Simulation summary

tetragonal Ni10Zn8PbBi2 in I4/mmm, no. 139
functional: r2SCAN
mass per unit volume: 9.51 g/cm³
energy above the lowest-energy combination of other phases: 48 meV per atom
E_coh: 3.27 eV/atom
density of states at the Fermi level: 0.38 per eV per atom

Ga2Al7 in P-3m1, (0001) surface
functional: r2SCAN
surface energy σ: 0.4 J/m^2

monoclinic Cs4CdAs14 in C2, no. 5
functional: r2SCAN+rVV10
calculated minimum direct band gap: 1.69 eV

ilmenite-type NaNbO3 in R-3
functional: HSE06+D3
calculated E_g: 5.8 eV
observed: NaNbO3 (Pbcm): band gap = 3.26 eV

B2 MgTl(2 1 1) surface
functional: r2SCAN
work function Φ: 3.7 eV

monoclinic TaMo7N12(1 1 2) surface in Cm, no. 8
functional: r2SCAN
surface energy σ: 2.0 J/m^2

monoclinic Na2ZrSnS4(1 2 1) surface in P2/c, no. 13, slab: large
functional: the study of adsorption in HSE06+D4 (starting from r2SCAN+rVV10's structures)
E_ads of CO (HSE06+D4): -0.61 eV

hexagonal Ti3WC4 in P6_3/mmc, no. 194
functional: PBEsol
mass per unit volume: 7.86 g/cm³
energy above the lowest-energy combination of other phases: 6 meV per atom
density of states at the Fermi level: 0.08 per eV per atom

orthorhombic Cu2FeS3 in Pnma, no. 62
functional: r2SCAN
calculated E_g: 0.0 eV

Zn2Ga2S5 in C2
functional: r2SCAN+rVV10
cell volume per atom: 20 A^3/atom

triclinic MgS2O7 (magnesium pyrosulfate) in P1, no. 1
functional: r2SCAN
cell volume per atom: 13 A^3/atom

orthorhombic GeS2 (germanium disulfide) in Ibam, no. 72, (1 3 0) surface plane
functional: r2SCAN
surface energy σ: 0.0 J/m^2

orthorhombic NiTi11O24(0 0 1) surface in Pmmm, no. 47
functional: r2SCAN
adsorption energy E_ads of H2O on a surface metal or metalloid cation: -1.28 eV
adsorption energy E_ads of NH3 on a surface metal or metalloid cation: -1.13 eV
relative energy of adsorption ΔE_ad(H2O) − ΔE_ad(NH3) at a surface metal or metalloid ion: -0.15 eV

orthorhombic SrPdO3 in Pnma, no. 62
functional: r2SCAN+rVV10
bulk modulus K: 91 GPa

monoclinic La23PdO24(O2)12(0 1 1) surface in Pm, no. 6
functional: r2SCAN
remark: may be polar
surface energy σ: 0.7 J/m^2

rhombohedral Sc2Co3Ga(21-31) surface in R-3m, no. 166
functional: r2SCAN
surface energy σ: 2.0 J/m^2

orthorhombic Ge2SiO6 in Pnma, no. 62
functional: r2SCAN+rVV10, without spin-orbit coupling, over all directions
electron band mass: 0.38 m₀

rhombohedral Ca2BiSbO6 in R3, no. 146
functional: r2SCAN
bulk modulus K: 112 GPa

monoclinic Rh2IrS4(1 0 0) surface in C2/m, no. 12
functional: r2SCAN+rVV10
work function Φ: 5.8 eV

Ba2Th3Sn3C in P63/mcm
functional: r2SCAN
mass per unit volume: 7.92 g/cm³
energy above the lowest-energy combination of other phases: 112 meV per atom
E_coh: 4.95 eV/atom
density of states at the Fermi level: 0.16 per eV per atom

orthorhombic SmCo2RuB2(1 1 1) surface in Cmmm, no. 65
functional: r2SCAN
surface energy σ: 2.1 J/m^2

tetragonal TiSiSe in P4/nmm, no. 129
functional: r2SCAN+rVV10
area-averaged γ of the equilibrium crystal shape (ECS): 0.74 J/m^2
relative area of the most exposed facet family in the Wulff construction: 63 %
flatness of the equilibrium crystal shape: 3.97
Wulff shape elongation: 1
sphericity of the equilibrium crystal shape: 0.69
5 nm particle formation energy: -0.841 eV/atom

orthorhombic Nb6O(1 1 1) surface in Fddd, no. 70
functional: r2SCAN
surface energy σ: 2.4 J/m^2

CrIr3 in P63/mmc
functional: r2SCAN
cell volume per atom: 14 A^3/atom